We ran vdW-DF2 on BaSrPBr (#160) (remark: doubtful) and found that its orientationally averaged effective hole mass (harmonic average) is 2.074 m_e.
We ran LDA on GaPSiSe (#156) and found that its orientationally averaged effective hole mass (harmonic average) is 0.312 m_e.
When Mg2CdZnSe3S (#8) is calculated with PBEsol, the orientationally averaged effective hole mass (harmonic average) is 0.451 m_e, the arithmetic mean of the Voigt and Reuss shear moduli is 17.42 GPa, the isotropic Young's modulus in the Voigt–Reuss–Hill (VRH) scheme is 47.21 GPa, the maximum phonon frequency at Γ (simulation cell) is 335.6 cm^-1, the ΔE_mix vs. Cm Mg2CdZnSe4 and Cm Mg2CdZnS4 is -7.509 meV atom⁻¹ and the Poisson's ratio νH in the Hill approximation is 0.355.
When MgSnPAs (#24) is calculated with GLLB-SC, the orientationally averaged effective hole mass (harmonic average) is 0.339 m_e.
When BeTlAlSe4 (I-4) is calculated with r²SCAN, the orientationally averaged effective hole mass (harmonic average) is 0.353 m_e.
We ran PBEsol+D3(BJ) on MgSiS3 (#148) and found that its orientationally averaged effective hole mass (harmonic average) is 0.656 m_e.
We ran PBEsol on ordered GaP0.8As0.2 (#160) and found that its orientationally averaged effective hole mass (harmonic average) is 0.197 m_e, its arithmetic mean of the Voigt and Reuss shear moduli is 50.96 GPa, its isotropic Young's modulus in the Voigt–Reuss–Hill (VRH) scheme is 126.5 GPa, its elastic stiffness coefficient c11 is 158.2 GPa and its elastic stiffness coefficient c12 is 48.09 GPa.
When LiBTiO4 (#82) is calculated with r²SCAN (remark: doubtful), the orientationally averaged effective hole mass (harmonic average) is 4.276 m_e.
We ran TM on CaBiBO4 (#12) and found that its orientationally averaged effective hole mass (harmonic average) is 1.176 m_e.
When Na2LaBiTe4 (#10) is calculated with vdW-DF2 (remark: doubtful), the orientationally averaged effective hole mass (harmonic average) is 0.404 m_e.
When Mg2Cd3S4Se (#44) is calculated with PBEsol, the orientationally averaged effective hole mass (harmonic average) is 0.436 m_e, the arithmetic mean of the Voigt and Reuss shear moduli is 17.04 GPa, the isotropic Young's modulus in the Voigt–Reuss–Hill (VRH) scheme is 46.52 GPa, the Poisson's ratio νH in the Hill approximation is 0.365 and the longitudinal wave speed cL in a polycrystal is 4.465 km/s.
When NaIH6 (R-3m) is calculated with vdW-DF-C09, the orientationally averaged effective hole mass (harmonic average) is 0.559 m_e.
We ran r²SCAN+rVV10 on Sr2Mg4Bi3Sb (#38) (remark: doubtful) and found that its orientationally averaged effective hole mass (harmonic average) is 0.287 m_e.
We ran LDA on CsHBrI (Pm) (remark: doubtful) and found that its orientationally averaged effective hole mass (harmonic average) is 0.578 m_e.
When CsAuTeSe2 (#15) is calculated with PBEsol+D3(BJ) (remark: doubtful: the gap is so narrow that the bands may be inverted), the orientationally averaged effective hole mass (harmonic average) is 0.417 m_e.
When Mg2Cd3S2Se3 (R3m) is calculated with BEEF-vdW, the orientationally averaged effective hole mass (harmonic average) is 0.362 m_e.